Task: estimate the r2SCAN+rVV10 result for the reaction CoCp(CO)2 → Co(CO)2* + C5H5* (CoCp(CO)2 = dicarbonyl(cyclopentadienyl)cobalt) on a-Al₂O₃ with a surface OH coverage of 7.2 per nm² (1.11 nm² cell) (remark: this method missed its lab check on barriers; a higher saddle may lie on the way; one patch of a glass that a learned potential made; other bonds change too; the saddle covers only part of the step; the slab has a lower form).
Answer: transition-state energy (relative to the separated reactants) 1.30 eV

Task: estimate the r2SCAN+rVV10 result for the reaction Ru(tmm)(CO)3 → Ru(tmm)(CO)2* + CO* (Ru(tmm)(CO)3 = tricarbonyl(trimethylenemethane)ruthenium) at a full inhibitor layer of butanethiol (bound by BuSH → C4H9S* + ½ H2; 6.1 per nm²) on clean Cu(111) (1.48 nm² cell) (remark: not checked against measurements; a structure isn't fully relaxed; a surface atom is drawn up, over an unknown barrier; from a constrained structure, not a true saddle; the inhibitors move aside, over an unknown barrier).
Answer: transition-state energy (relative to the separated reactants) 4.01 eV, activation barrier (from the adsorbed state) 4.33 eV and shift of the transition-state energy by the inhibitor (inhibited less uninhibited surface, each at its best site) 4.77 eV

Task: estimate the rev-vdW-DF2//r2SCAN+rVV10 result for the reaction MoF6 → MoF5* + F* at a full inhibitor layer of butylphosphonic acid (bound by BuPO3H2 + OH* → PC4H10O3* + H2O; 3.4 per nm²) on a-SiO₂ with a surface OH coverage of 4.1 per nm² (1.45 nm² cell) (remark: not checked against measurements; an unconfirmed saddle; one patch of a glass that a learned potential made; the slab has a lower form).
Answer: transition-state energy (relative to the separated reactants) 1.21 eV and activation barrier (from the adsorbed state) 1.73 eV

Task: estimate the rev-vdW-DF2//r2SCAN+rVV10 result for the reaction [C4H9O3P]H* + HfI4 → [C4H9O3P]HfI3* + HI at a full inhibitor layer of butylphosphonic acid (bound by BuPO3H2 + OH* → PC4H10O3* + H2O; 3.3 per nm²), less one molecule per cell, on a-HfO₂ with a surface OH coverage of 6.7 per nm² (1.19 nm² cell) (remark: not checked against measurements; one patch of a glass that a learned potential made).
Answer: transition-state energy (relative to the separated reactants) -0.39 eV, activation barrier (from the adsorbed state) 0.88 eV, reaction energy (from the separated reactants to the adsorbed products) -1.69 eV and reaction energy (from the separated reactants to the separated products) -1.00 eV

Q: What does rev-vdW-DF2//r2SCAN+rVV10 give for the reaction N-H* + RuCp2 → N-Ru(C5H5)* + CpH (RuCp2 = bis(cyclopentadienyl)ruthenium) at a full inhibitor layer of acetic acid (bound by AcOH + NH2* → C2H3O2* + NH3; 4.3 per nm²), less one molecule per cell, on a-Si₃N₄ with an areal density of 4.3 per nm² for NH₂ and 4.3 per nm² for NH (1.16 nm² cell) (remark: not checked against measurements; its edge-sharing tetrahedra may be unusually reactive; one patch of a glass that a learned potential made; the slab has a lower form)?
A: The transition-state energy (relative to the separated reactants) is 2.67 eV, the activation barrier (from the adsorbed state) is 3.36 eV, the shift of the transition-state energy by the inhibitor (inhibited less uninhibited surface, each at its best site) is 0.95 eV, the reaction energy (from the separated reactants to the adsorbed products) is 1.90 eV and the reaction energy (from the separated reactants to the separated products) is 2.34 eV.

Task: estimate the optB88-vdW//r2SCAN+rVV10 result for the reaction HfCp(NMe2)3 → Hf(C5H5)(NMe2)2* + NMe2* (HfCp(NMe2)3 = (cyclopentadienyl)tris(dimethylamido)hafnium) at a full inhibitor layer of trimethoxy(propyl)silane (bound by Si(nPr)(OMe)3 → SiC5H13O2* + CH2O* + ½ H2; 2.0 per nm²) on bare W(110) (1.48 nm² cell) (remark: not checked against measurements; from a constrained structure, not a true saddle; the inhibitors move aside, over an unknown barrier).
Answer: transition-state energy (relative to the separated reactants) 3.07 eV, activation barrier (from the adsorbed state) 4.24 eV and shift of the transition-state energy by the inhibitor (inhibited less uninhibited surface, each at its best site) 5.31 eV

Q: What does optB88-vdW//r2SCAN+rVV10 give for the reaction [C2H3O2]* + HfCl4 → Cl* + [C2H3O2]HfCl3* at a full inhibitor layer of acetic acid (bound by AcOH + OH* → C2H3O2* + H2O; 3.8 per nm²) on disordered RuO₂ on Ru(0001) with an OH density of 3.8 nm⁻² (ruthenium native-oxide model) (1.57 nm² cell) (remark: not checked against measurements; from a constrained structure, not a true saddle; its electronic state is in doubt; one patch of a glass that a learned potential made)?
A: The transition-state energy (relative to the separated reactants) is 0.11 eV and the activation barrier (from the adsorbed state) is 1.99 eV.

Task: estimate the r2SCAN+rVV10 result for the reaction [C6H17N2Si]* + Ti(NMe2)4 → NMe2* + [C6H17N2Si]Ti(NMe2)3* (Ti(NMe2)4 = tetrakis(dimethylamido)titanium) at a full inhibitor layer of bis(dimethylamino)dimethylsilane (bound by SiMe2(NMe2)2 → SiC6H17N2* + ½ H2; 1.9 per nm²) on clean Ru(0001) (1.57 nm² cell) (remark: not checked against measurements; from a constrained structure, not a true saddle).
Answer: transition-state energy (relative to the separated reactants) 2.28 eV and activation barrier (from the adsorbed state) 2.98 eV

Q: What does rev-vdW-DF2//r2SCAN+rVV10 give for the reaction O-H* + Hf(NMe2)4 → O-Hf(NMe2)3* + HNMe2 (Hf(NMe2)4 = tetrakis(dimethylamido)hafnium) at a full inhibitor layer of acetylacetone (enol) (bound by Hacac + OH* → C5H7O2* + H2O; 3.1 per nm²), less one molecule per cell, on a-Ta₂O₅ with a surface OH coverage of 4.7 per nm² (1.27 nm² cell) (remark: not checked against measurements; one patch of a glass that a learned potential made; other bonds change too; the slab has a lower form)?
A: The transition-state energy (relative to the separated reactants) is -1.83 eV, the reaction energy (from the separated reactants to the adsorbed products) is -2.32 eV and the reaction energy (from the separated reactants to the separated products) is -1.61 eV.

Task: estimate the RPBE//r2SCAN+rVV10 result for the reaction Ru(cymene)(chd) → Ru(cymene)* + chd* (with further changes of bonds; Ru(cymene)(chd) = (1,3-cyclohexadiene)(p-cymene)ruthenium) on clean TiSi₂(001) with the C54 structure (1.57 nm² cell) (remark: r2SCAN+rVV10 missed its lab check on barriers; a higher saddle may lie on the way; the slab has a lower form).
Answer: transition-state energy (relative to the separated reactants) -0.24 eV

Q: What does HSE06-D3(BJ)//r2SCAN+rVV10 give for the reaction O-H* + Ru(tmm)(CO)3 → O-Ru(CO)3(tmm·H)* (Ru(tmm)(CO)3 = tricarbonyl(trimethylenemethane)ruthenium) at a full inhibitor layer of acetylacetone (enol) (bound by Hacac + OH* → C5H7O2* + H2O; 3.0 per nm²) on hydroxylated monoclinic ZrO₂(-111) with 4.5 bridging OH nm⁻² (1.33 nm² cell) (remark: not checked against measurements; from a constrained structure, not a true saddle)?
A: The transition-state energy (relative to the separated reactants) is 3.16 eV, the activation barrier (from the adsorbed state) is 3.66 eV and the shift of the transition-state energy by the inhibitor (inhibited less uninhibited surface, each at its best site) is 2.97 eV.

Q: What does r2SCAN+rVV10 give for the reaction [C6H6N]* + MoCl5 → Cl* + [C6H6N]MoCl4 at a full inhibitor layer of aniline (bound by aniline + OH* → C6H6N* + H2O; 2.7 per nm²), less one molecule per cell, on amorphous TiO2 with 4.1 OH per nm² (1.46 nm² cell) (remark: not checked against measurements; from a constrained structure, not a true saddle; one patch of a glass that a learned potential made; the products lie above the transition state)?
A: The transition-state energy (relative to the separated reactants) is -1.69 eV.

Task: estimate the optB88-vdW//r2SCAN+rVV10 result for the reaction Ru(tmm)(CO)3 → Ru(tmm)(CO)2* + CO* (Ru(tmm)(CO)3 = tricarbonyl(trimethylenemethane)ruthenium) at a full inhibitor layer of butylamine (bound by BuNH2 → C4H10N* + ½ H2; 5.6 per nm²) on pristine TiN(100) (1.78 nm² cell) (remark: not checked against measurements; from a constrained structure, not a true saddle).
Answer: transition-state energy (relative to the separated reactants) 3.68 eV and shift of the transition-state energy by the inhibitor (inhibited less uninhibited surface, each at its best site) 4.26 eV